First-principles data

Formula, Space group, Case, experiment, Theory, Remark, Result
TiAuAl, P-6m2, -, -, DFT-LDA, doubtful: it includes the strain energy of another functional's geometry, ΔH_f -0.5 eV atom⁻¹
orthorhombic Ta6Mo5Co(001) surface, Immm, 6.7 Å thick, -, PBEsol+SOC, -, calculated energy gap 0.0 eV
Rh2Pd3, -, "(0001) film, about 11 Å thick ({111} on the underlying cubic axes)", -, DFT (PBEsol), -, electron work function 5.4 eV
cubic TiCu2Al(110) surface, Fm-3m, 4.2 Å thick, -, r2SCAN meta-GGA, -, electron work function 4.3 eV
rhombohedral Ni3Ag3Sn2, R-3m, -, -, r2SCAN meta-GGA, -, ΔH_f 0.0 eV atom⁻¹
rhombohedral CoCuO3, R-3, "point defect Co_Cu^×, 40-atom host supercell", -, r2SCAN meta-GGA, -, mean radial shift ⟨Δr⟩ of the defect's first neighbours (negative if inward) -0.075 Å; maximum host-atom displacement 0.087 Å
TiAuZnGa, Pmmm, "neutral Zn-on-Ga antisite, 32-atom cell", -, HSE06 hybrid DFT, -, DOS near E_F (about ±0.4 eV) 0.475 states/eV per atom
hexagonal CaPt3PdB, P6/mmm, "point defect Sr_Ca (18-fold site), 25% Sr doping", -, WC, -, DOS near E_F (about ±0.4 eV) 0.476 states/eV per atom
trigonal WVS3Se, P3m1, "point defect Sb_S (site 1 of 6), 1 out of 18", -, PET-OMat-S (machine-learned potential), doubtful: it includes the strain energy of another functional's geometry, ΔE_sub 2.1 eV
ZnO, Pbca, "(010) surface, 9.6 Å film", bulk ZnO (P63mc): band gap 3.2 eV (bulk), HSE06 hybrid DFT, -, calculated energy gap 2.9 eV
monoclinic RbHS(010) surface, P2_1/m, 5.0 Å thick, -, HSE06 hybrid DFT, -, calculated energy gap 4.0 eV
Mg8Au2Cu4AlGa, P2/m, -, -, DFT (PBEsol), -, crystallographic density D_x 5.918 g/cm³; average nearest-neighbor distance ⟨d_NN⟩ 2.727 Å; mean separation ⟨d⟩ between gallium and its 8 closest neighbors 2.788 Å; mean separation ⟨d⟩ between aluminum and its 8 closest neighbors 2.826 Å
GaO, Immm, -, -, SevenNet-l3i5 (machine-learned potential), doubtful: it relaxed to a cell whose proportions differ from the given one's by over 8%, ΔH_f -1.4 eV atom⁻¹
rhombohedral ordered Cd0.4Zn0.6Te, R3m, "point defect Zn_Te^× (site 4 of 5), 40-atom host supercell", "Cd0.4Zn0.6Te (alloy, zinc blende, F-43m): optical gap 1.7 eV (film, direct; thermally evaporated, annealed at 400 C in Ar, UV-VIS-NIR spectroscopy)", HSE06 hybrid DFT, -, calculated largest energy gap near the Fermi level 0.395 eV; calculated HOMO-LUMO energy gap ΔE_HL 0.000 eV
Ca2Pb, Pnma, "(100) surface, 18.4 Å film", -, r2SCAN meta-GGA, -, electron affinity 2.2 eV
hexagonal KCoCl3(10-10) surface, P6_3/mmc, 17.7 Å thick, -, HSE06 hybrid DFT, -, electron affinity 2.7 eV
cubic ZrAuGa, F-43m, -, -, DFT (PBEsol), -, wavenumber of the lowest-lying optical phonon at the Brillouin zone centre (negative if imaginary) 166.4 1/cm
monoclinic HfPt3Se8, C2/m, "two-dimensional (2D) nanosheet, 1-layer", -, rVV10, -, ΔH_f -0.4 eV atom⁻¹
tetragonal FeCoPd2(100) surface, I4/mmm, 5.6 Å thick, -, DFT (PBEsol), -, total magnetic moment per atom 1.5 μ_B/atom
orthorhombic Rb3KNa2Li2Te4, Fmm2, -, -, r2SCAN meta-GGA, doubtful, directionally averaged hole effective mass (harmonic mean) 1.008 m0
orthorhombic Cs2Te3, Cmc2_1, "point defect Ba_Cs (8-fold site), 8.33% Ba doping", -, DFT (PBEsol), "doubtful: the cells may differ in a second way, such as a distortion that only some of them made, so their differences needn't come from the stated change", calculated largest energy gap near the Fermi level 0.422 eV
Cs2Cd2SPo2, C2/m, -, -, HSE06 hybrid DFT, -, calculated energy gap 1.7 eV
rhombohedral MgNi4P2(11-20) surface, R-3m, 9.4 Å thick, -, r2SCAN meta-GGA, -, DOS near E_F (about ±0.2 eV) 0.624 states/eV per atom
orthorhombic Mg2TaN3, Cmc2_1, -, -, HSE06 hybrid DFT, -, cell volume per atom 13 Å³ per atom